Tl2Cu2GeTe4 (space group Fmm2), (110) surface, 8.3 Å film by DFT (r2SCAN) → electron affinity χ 4.12 eV
CuTiGe (space group I4/mmm), Al atom occupying a Ge lattice site (Al_Ge), sublattice concentration 1/18 by DFT (r2SCAN) → substitutional energy 0.83 eV
vanadium digermanide (space group I4/mmm), neutral B interstitial defect (B_i), 27-atom host supercell, V-rich regime by DFT (PBEsol) → energy of formation 1.11 eV
LaNiIn(10-10) (space group P-62m), 19.2 Å thick film by HISS → calculated band gap Eg 0.00 eV
Mg2YAg (space group Cmcm) by DFT (r2SCAN) → a-axis length 4.439 angstrom, cell parameter along the b axis 10.42 angstrom, c-axis lattice parameter 8.067 angstrom
Nb3Fe7CoAl (space group P3m1), neutral Co-on-Fe antisite (next to 6 Fe), 36-atom cell by DFT (r2SCAN) (remark: not the ground state) → mean outward displacement of first-shell atoms from the defect site -0.013 angstrom, maximum atomic displacement in the host lattice 0.014 angstrom
LiNbO3-type zinc metatitanate (space group R3c), Be atom occupying a Zn lattice site (Be_Zn), sublattice concentration 1/8 by HISS → calculated maximum gap around the Fermi energy 5.327 eV, calculated energy gap between occupied and unoccupied states 5.327 eV; vs observed: undoped ZnTiO3 (R-3): band gap = 3.1 eV
HfNb3CN2(100) (space group Imm2), 11.0 Å thick film by hybrid DFT (HSE06) → calculated band gap Eg 0.00 eV